Computed values

crystal	symmetry	theory	remark	formation energy [eV/atom]	experiment
titanium diboride	R-3m, No. 166	optB88-vdW	doubtful: it includes the strain energy of another functional's geometry	-0.71	TiB2 (hexagonal, P6/mmm): formation enthalpy -324.1 kJ/mol